Computed values

compound; symmetry; case; functional; result
AgBaC3N3; P2_1/m; -; a learned potential, harmonic, on a structure that the potential relaxed and DFT didn't; "lowest Γ-point optical phonon frequency from a machine-learned potential (negative if imaginary) 32 cm⁻¹; highest Γ-point phonon frequency without LO-TO splitting (machine-learning potential) 2202 cm⁻¹; lowest cell-doubling zone-boundary phonon frequency (MLIP, imaginary modes shown as negative) -23 cm⁻¹; MLIP minimum phonon frequency ω_min (negative if imaginary, otherwise 0) -23 cm⁻¹; highest phonon wavenumber calculated with a machine-learning force field 2202 cm⁻¹"
PrAcI6; P-6; -; PET-OMat, harmonic (on a structure that the potential relaxed and DFT didn't); "lowest Γ-point optical phonon frequency from a machine-learned potential (negative if imaginary) 45 cm⁻¹; highest Γ-point phonon frequency without LO-TO splitting (machine-learning potential) 107 cm⁻¹; lowest cell-doubling zone-boundary phonon frequency (MLIP, imaginary modes shown as negative) 18 cm⁻¹; MLIP minimum phonon frequency ω_min (negative if imaginary, otherwise 0) 0 cm⁻¹; highest phonon wavenumber calculated with a machine-learning force field 136 cm⁻¹; MLIP-predicted mean phonon wavenumber 75 cm⁻¹"
Mg3Be4Ti2N6; I4/mmm; -; PET-MAD, harmonic (on a structure that the potential relaxed and DFT didn't); "lowest Γ-point optical phonon frequency from a machine-learned potential (negative if imaginary) -156 cm⁻¹; highest Γ-point phonon frequency without LO-TO splitting (machine-learning potential) 973 cm⁻¹; lowest cell-doubling zone-boundary phonon frequency (MLIP, imaginary modes shown as negative) -158 cm⁻¹; MLIP minimum phonon frequency ω_min (negative if imaginary, otherwise 0) -158 cm⁻¹; highest phonon wavenumber calculated with a machine-learning force field 1046 cm⁻¹"
Mg2ZrBr6; P3m1; -; a learned potential, harmonic, on a structure that the potential relaxed and DFT didn't; "lowest Γ-point optical phonon frequency from a machine-learned potential (negative if imaginary) 16 cm⁻¹; highest Γ-point phonon frequency without LO-TO splitting (machine-learning potential) 372 cm⁻¹; lowest cell-doubling zone-boundary phonon frequency (MLIP, imaginary modes shown as negative) 8 cm⁻¹; MLIP minimum phonon frequency ω_min (negative if imaginary, otherwise 0) 0 cm⁻¹; highest phonon wavenumber calculated with a machine-learning force field 373 cm⁻¹; MLIP-predicted mean phonon wavenumber 158 cm⁻¹"
molybdenum mononitride; P-6m2; -; PET-MAD, harmonic (on a structure that the potential relaxed and DFT didn't); "lowest Γ-point optical phonon frequency from a machine-learned potential (negative if imaginary) 37 cm⁻¹; highest Γ-point phonon frequency without LO-TO splitting (machine-learning potential) 557 cm⁻¹; lowest cell-doubling zone-boundary phonon frequency (MLIP, imaginary modes shown as negative) -180 cm⁻¹; MLIP minimum phonon frequency ω_min (negative if imaginary, otherwise 0) -180 cm⁻¹; highest phonon wavenumber calculated with a machine-learning force field 560 cm⁻¹"
Li2AgAsSe4; I-42m; -; a learned potential, harmonic, on a structure that the potential relaxed and DFT didn't; "lowest Γ-point optical phonon frequency from a machine-learned potential (negative if imaginary) 28 cm⁻¹; highest Γ-point phonon frequency without LO-TO splitting (machine-learning potential) 394 cm⁻¹; lowest cell-doubling zone-boundary phonon frequency (MLIP, imaginary modes shown as negative) 26 cm⁻¹; MLIP minimum phonon frequency ω_min (negative if imaginary, otherwise 0) 0 cm⁻¹; highest phonon wavenumber calculated with a machine-learning force field 414 cm⁻¹; MLIP-predicted mean phonon wavenumber 194 cm⁻¹"
Cs2PdI5Br; Fmm2; -; PET-MAD, harmonic (on a structure that the potential relaxed and DFT didn't); "lowest Γ-point optical phonon frequency from a machine-learned potential (negative if imaginary) 5 cm⁻¹; highest Γ-point phonon frequency without LO-TO splitting (machine-learning potential) 222 cm⁻¹; lowest cell-doubling zone-boundary phonon frequency (MLIP, imaginary modes shown as negative) -27 cm⁻¹; MLIP minimum phonon frequency ω_min (negative if imaginary, otherwise 0) -27 cm⁻¹; highest phonon wavenumber calculated with a machine-learning force field 223 cm⁻¹"
Mg3SbAs; P6_3/mmc; -; PET-MAD, harmonic (on a structure that the potential relaxed and DFT didn't); "lowest Γ-point optical phonon frequency from a machine-learned potential (negative if imaginary) -38 cm⁻¹; highest Γ-point phonon frequency without LO-TO splitting (machine-learning potential) 353 cm⁻¹; lowest cell-doubling zone-boundary phonon frequency (MLIP, imaginary modes shown as negative) -56 cm⁻¹; MLIP minimum phonon frequency ω_min (negative if imaginary, otherwise 0) -59 cm⁻¹; highest phonon wavenumber calculated with a machine-learning force field 353 cm⁻¹"
cesium hexafluorobismuthate; R-3m; -; a learned potential, harmonic, on a structure that the potential relaxed and DFT didn't; "lowest Γ-point optical phonon frequency from a machine-learned potential (negative if imaginary) 7 cm⁻¹; highest Γ-point phonon frequency without LO-TO splitting (machine-learning potential) 597 cm⁻¹; lowest cell-doubling zone-boundary phonon frequency (MLIP, imaginary modes shown as negative) -33 cm⁻¹; MLIP minimum phonon frequency ω_min (negative if imaginary, otherwise 0) -33 cm⁻¹; highest phonon wavenumber calculated with a machine-learning force field 625 cm⁻¹"
Rb2Y9Se9; I4/mmm; -; PET-MAD, harmonic (on a structure that the potential relaxed and DFT didn't); "lowest Γ-point optical phonon frequency from a machine-learned potential (negative if imaginary) 8 cm⁻¹; highest Γ-point phonon frequency without LO-TO splitting (machine-learning potential) 215 cm⁻¹; lowest cell-doubling zone-boundary phonon frequency (MLIP, imaginary modes shown as negative) -48 cm⁻¹; MLIP minimum phonon frequency ω_min (negative if imaginary, otherwise 0) -48 cm⁻¹; highest phonon wavenumber calculated with a machine-learning force field 215 cm⁻¹"
KCu4Se4; Cmmm; element: Cu; PET-MAD, harmonic (on a structure that the potential relaxed and DFT didn't); "lowest Γ-point optical phonon frequency from a machine-learned potential (negative if imaginary) 74 cm⁻¹; highest Γ-point phonon frequency without LO-TO splitting (machine-learning potential) 227 cm⁻¹; lowest cell-doubling zone-boundary phonon frequency (MLIP, imaginary modes shown as negative) 11 cm⁻¹; MLIP minimum phonon frequency ω_min (negative if imaginary, otherwise 0) 0 cm⁻¹; highest phonon wavenumber calculated with a machine-learning force field 230 cm⁻¹; MLIP-predicted mean phonon wavenumber 126 cm⁻¹"
K2MnOF4; P4/mmm; -; PET-OMat, harmonic (on a structure that the potential relaxed and DFT didn't); "lowest Γ-point optical phonon frequency from a machine-learned potential (negative if imaginary) -79 cm⁻¹; highest Γ-point phonon frequency without LO-TO splitting (machine-learning potential) 522 cm⁻¹; lowest cell-doubling zone-boundary phonon frequency (MLIP, imaginary modes shown as negative) -138 cm⁻¹; MLIP minimum phonon frequency ω_min (negative if imaginary, otherwise 0) -138 cm⁻¹; highest phonon wavenumber calculated with a machine-learning force field 692 cm⁻¹"
cobalt pyroarsenate; P-31m; -; PET-OMat, harmonic, on a structure that the potential relaxed and DFT didn't; "lowest Γ-point optical phonon frequency from a machine-learned potential (negative if imaginary) -72 cm⁻¹; highest Γ-point phonon frequency without LO-TO splitting (machine-learning potential) 925 cm⁻¹; lowest cell-doubling zone-boundary phonon frequency (MLIP, imaginary modes shown as negative) -93 cm⁻¹; MLIP minimum phonon frequency ω_min (negative if imaginary, otherwise 0) -93 cm⁻¹; highest phonon wavenumber calculated with a machine-learning force field 998 cm⁻¹"
LiMgNiH6; F-43m; -; PET-MAD, harmonic (on a structure that the potential relaxed and DFT didn't); "lowest Γ-point optical phonon frequency from a machine-learned potential (negative if imaginary) 215 cm⁻¹; highest Γ-point phonon frequency without LO-TO splitting (machine-learning potential) 1818 cm⁻¹; lowest cell-doubling zone-boundary phonon frequency (MLIP, imaginary modes shown as negative) 128 cm⁻¹; MLIP minimum phonon frequency ω_min (negative if imaginary, otherwise 0) 0 cm⁻¹; highest phonon wavenumber calculated with a machine-learning force field 1818 cm⁻¹; MLIP-predicted mean phonon wavenumber 801 cm⁻¹"
Tl4Cr8O25; Cm; -; a learned potential, harmonic, on a structure that the potential relaxed and DFT didn't; "lowest Γ-point optical phonon frequency from a machine-learned potential (negative if imaginary) -59 cm⁻¹; highest Γ-point phonon frequency without LO-TO splitting (machine-learning potential) 1001 cm⁻¹; lowest cell-doubling zone-boundary phonon frequency (MLIP, imaginary modes shown as negative) -63 cm⁻¹; MLIP minimum phonon frequency ω_min (negative if imaginary, otherwise 0) -63 cm⁻¹; highest phonon wavenumber calculated with a machine-learning force field 1003 cm⁻¹"
CsHgInF6; Pmmm; -; a learned potential, harmonic, on a structure that the potential relaxed and DFT didn't; "lowest Γ-point optical phonon frequency from a machine-learned potential (negative if imaginary) 32 cm⁻¹; highest Γ-point phonon frequency without LO-TO splitting (machine-learning potential) 527 cm⁻¹; lowest cell-doubling zone-boundary phonon frequency (MLIP, imaginary modes shown as negative) -36 cm⁻¹; MLIP minimum phonon frequency ω_min (negative if imaginary, otherwise 0) -36 cm⁻¹; highest phonon wavenumber calculated with a machine-learning force field 571 cm⁻¹"
LaNi2H7; Amm2; -; PET-MAD, harmonic (on a structure that the potential relaxed and DFT didn't); "lowest Γ-point optical phonon frequency from a machine-learned potential (negative if imaginary) -257 cm⁻¹; highest Γ-point phonon frequency without LO-TO splitting (machine-learning potential) 1505 cm⁻¹; lowest cell-doubling zone-boundary phonon frequency (MLIP, imaginary modes shown as negative) -269 cm⁻¹; MLIP minimum phonon frequency ω_min (negative if imaginary, otherwise 0) -269 cm⁻¹; highest phonon wavenumber calculated with a machine-learning force field 1505 cm⁻¹"
orthorhombic TiNiSi; -; -; a learned potential, harmonic, on a structure that the potential relaxed and DFT didn't; "lowest Γ-point optical phonon frequency from a machine-learned potential (negative if imaginary) 158 cm⁻¹; highest Γ-point phonon frequency without LO-TO splitting (machine-learning potential) 433 cm⁻¹; lowest cell-doubling zone-boundary phonon frequency (MLIP, imaginary modes shown as negative) 101 cm⁻¹; MLIP minimum phonon frequency ω_min (negative if imaginary, otherwise 0) 0 cm⁻¹; highest phonon wavenumber calculated with a machine-learning force field 442 cm⁻¹; MLIP-predicted mean phonon wavenumber 271 cm⁻¹"
Na4LiF5; R-3m; element: Li; PET-MAD, harmonic (on a structure that the potential relaxed and DFT didn't); "lowest Γ-point optical phonon frequency from a machine-learned potential (negative if imaginary) 87 cm⁻¹; highest Γ-point phonon frequency without LO-TO splitting (machine-learning potential) 519 cm⁻¹; lowest cell-doubling zone-boundary phonon frequency (MLIP, imaginary modes shown as negative) 44 cm⁻¹; MLIP minimum phonon frequency ω_min (negative if imaginary, otherwise 0) 0 cm⁻¹; highest phonon wavenumber calculated with a machine-learning force field 525 cm⁻¹; MLIP-predicted mean phonon wavenumber 244 cm⁻¹"
Ba2Cd3Al; Pmc2_1; -; a learned potential, harmonic, on a structure that the potential relaxed and DFT didn't; "lowest Γ-point optical phonon frequency from a machine-learned potential (negative if imaginary) 46 cm⁻¹; highest Γ-point phonon frequency without LO-TO splitting (machine-learning potential) 208 cm⁻¹; lowest cell-doubling zone-boundary phonon frequency (MLIP, imaginary modes shown as negative) 28 cm⁻¹; MLIP minimum phonon frequency ω_min (negative if imaginary, otherwise 0) 0 cm⁻¹; highest phonon wavenumber calculated with a machine-learning force field 208 cm⁻¹; MLIP-predicted mean phonon wavenumber 93 cm⁻¹"
Bi7O12; R-3; -; PET-MAD, harmonic (on a structure that the potential relaxed and DFT didn't); "lowest Γ-point optical phonon frequency from a machine-learned potential (negative if imaginary) 64 cm⁻¹; highest Γ-point phonon frequency without LO-TO splitting (machine-learning potential) 663 cm⁻¹; lowest cell-doubling zone-boundary phonon frequency (MLIP, imaginary modes shown as negative) 39 cm⁻¹; MLIP minimum phonon frequency ω_min (negative if imaginary, otherwise 0) 0 cm⁻¹; highest phonon wavenumber calculated with a machine-learning force field 680 cm⁻¹; MLIP-predicted mean phonon wavenumber 240 cm⁻¹"
Li3W2N4; R-3m; -; PET-MAD, harmonic (on a structure that the potential relaxed and DFT didn't); "lowest Γ-point optical phonon frequency from a machine-learned potential (negative if imaginary) 40 cm⁻¹; highest Γ-point phonon frequency without LO-TO splitting (machine-learning potential) 750 cm⁻¹; lowest cell-doubling zone-boundary phonon frequency (MLIP, imaginary modes shown as negative) 22 cm⁻¹; MLIP minimum phonon frequency ω_min (negative if imaginary, otherwise 0) 0 cm⁻¹; highest phonon wavenumber calculated with a machine-learning force field 750 cm⁻¹; MLIP-predicted mean phonon wavenumber 437 cm⁻¹"
Zr6RuRhCu; I4cm; -; PET-MAD, harmonic (on a structure that the potential relaxed and DFT didn't); "lowest Γ-point optical phonon frequency from a machine-learned potential (negative if imaginary) 60 cm⁻¹; highest Γ-point phonon frequency without LO-TO splitting (machine-learning potential) 218 cm⁻¹; lowest cell-doubling zone-boundary phonon frequency (MLIP, imaginary modes shown as negative) 28 cm⁻¹; MLIP minimum phonon frequency ω_min (negative if imaginary, otherwise 0) 0 cm⁻¹; highest phonon wavenumber calculated with a machine-learning force field 218 cm⁻¹; MLIP-predicted mean phonon wavenumber 123 cm⁻¹"
gadolinium aluminate; R-3c; -; a learned potential, harmonic, on a structure that the potential relaxed and DFT didn't; "lowest Γ-point optical phonon frequency from a machine-learned potential (negative if imaginary) 39 cm⁻¹; highest Γ-point phonon frequency without LO-TO splitting (machine-learning potential) 794 cm⁻¹; lowest cell-doubling zone-boundary phonon frequency (MLIP, imaginary modes shown as negative) 59 cm⁻¹; MLIP minimum phonon frequency ω_min (negative if imaginary, otherwise 0) 0 cm⁻¹; highest phonon wavenumber calculated with a machine-learning force field 795 cm⁻¹; MLIP-predicted mean phonon wavenumber 395 cm⁻¹"
HgTlSi5As3; P3m1; -; a learned potential, harmonic, on a structure that the potential relaxed and DFT didn't; "lowest Γ-point optical phonon frequency from a machine-learned potential (negative if imaginary) 14 cm⁻¹; highest Γ-point phonon frequency without LO-TO splitting (machine-learning potential) 519 cm⁻¹; lowest cell-doubling zone-boundary phonon frequency (MLIP, imaginary modes shown as negative) 9 cm⁻¹; MLIP minimum phonon frequency ω_min (negative if imaginary, otherwise 0) 0 cm⁻¹; highest phonon wavenumber calculated with a machine-learning force field 519 cm⁻¹; MLIP-predicted mean phonon wavenumber 222 cm⁻¹"
Sr3Co2O5Br2; Imm2; -; a learned potential, harmonic, on a structure that the potential relaxed and DFT didn't; "lowest Γ-point optical phonon frequency from a machine-learned potential (negative if imaginary) 55 cm⁻¹; highest Γ-point phonon frequency without LO-TO splitting (machine-learning potential) 629 cm⁻¹; lowest cell-doubling zone-boundary phonon frequency (MLIP, imaginary modes shown as negative) -474 cm⁻¹; MLIP minimum phonon frequency ω_min (negative if imaginary, otherwise 0) -474 cm⁻¹; highest phonon wavenumber calculated with a machine-learning force field 637 cm⁻¹"
NaGa3P2S2; P-4m2; element: Na; PET-MAD, harmonic, on a structure that the potential relaxed and DFT didn't; "lowest Γ-point optical phonon frequency from a machine-learned potential (negative if imaginary) 64 cm⁻¹; highest Γ-point phonon frequency without LO-TO splitting (machine-learning potential) 390 cm⁻¹; lowest cell-doubling zone-boundary phonon frequency (MLIP, imaginary modes shown as negative) 14 cm⁻¹; MLIP minimum phonon frequency ω_min (negative if imaginary, otherwise 0) 0 cm⁻¹; highest phonon wavenumber calculated with a machine-learning force field 404 cm⁻¹; MLIP-predicted mean phonon wavenumber 226 cm⁻¹"
Ba2ScPaO6; Fm-3m; -; PET-MAD, harmonic, on a structure that the potential relaxed and DFT didn't; "lowest Γ-point optical phonon frequency from a machine-learned potential (negative if imaginary) -152 cm⁻¹; highest Γ-point phonon frequency without LO-TO splitting (machine-learning potential) 799 cm⁻¹; lowest cell-doubling zone-boundary phonon frequency (MLIP, imaginary modes shown as negative) -132 cm⁻¹; MLIP minimum phonon frequency ω_min (negative if imaginary, otherwise 0) -152 cm⁻¹; highest phonon wavenumber calculated with a machine-learning force field 801 cm⁻¹; octahedral tilt frequency ω_tilt (MLIP, negative if imaginary) -152 cm⁻¹"
Sr3Cu2Fe2O5S2; I4/mmm; -; PET-OMat, harmonic (on a structure that the potential relaxed and DFT didn't); "lowest Γ-point optical phonon frequency from a machine-learned potential (negative if imaginary) 56 cm⁻¹; highest Γ-point phonon frequency without LO-TO splitting (machine-learning potential) 692 cm⁻¹; lowest cell-doubling zone-boundary phonon frequency (MLIP, imaginary modes shown as negative) 33 cm⁻¹; MLIP minimum phonon frequency ω_min (negative if imaginary, otherwise 0) 0 cm⁻¹; highest phonon wavenumber calculated with a machine-learning force field 712 cm⁻¹; MLIP-predicted mean phonon wavenumber 228 cm⁻¹"
RbPdAuCl4; P2_1/c; -; PET-MAD, harmonic, on a structure that the potential relaxed and DFT didn't; "lowest Γ-point optical phonon frequency from a machine-learned potential (negative if imaginary) 14 cm⁻¹; highest Γ-point phonon frequency without LO-TO splitting (machine-learning potential) 342 cm⁻¹; lowest cell-doubling zone-boundary phonon frequency (MLIP, imaginary modes shown as negative) 8 cm⁻¹; MLIP minimum phonon frequency ω_min (negative if imaginary, otherwise 0) 0 cm⁻¹; highest phonon wavenumber calculated with a machine-learning force field 342 cm⁻¹; MLIP-predicted mean phonon wavenumber 144 cm⁻¹"
MgPtSi; Pnma; -; PET-MAD, harmonic (on a structure that the potential relaxed and DFT didn't); "lowest Γ-point optical phonon frequency from a machine-learned potential (negative if imaginary) 45 cm⁻¹; highest Γ-point phonon frequency without LO-TO splitting (machine-learning potential) 376 cm⁻¹; lowest cell-doubling zone-boundary phonon frequency (MLIP, imaginary modes shown as negative) 38 cm⁻¹; MLIP minimum phonon frequency ω_min (negative if imaginary, otherwise 0) 0 cm⁻¹; highest phonon wavenumber calculated with a machine-learning force field 382 cm⁻¹; MLIP-predicted mean phonon wavenumber 200 cm⁻¹"
La2O3F; Pmm2; -; PET-MAD, harmonic (on a structure that the potential relaxed and DFT didn't); "lowest Γ-point optical phonon frequency from a machine-learned potential (negative if imaginary) -9 cm⁻¹; highest Γ-point phonon frequency without LO-TO splitting (machine-learning potential) 846 cm⁻¹; lowest cell-doubling zone-boundary phonon frequency (MLIP, imaginary modes shown as negative) -32 cm⁻¹; MLIP minimum phonon frequency ω_min (negative if imaginary, otherwise 0) -32 cm⁻¹; highest phonon wavenumber calculated with a machine-learning force field 881 cm⁻¹"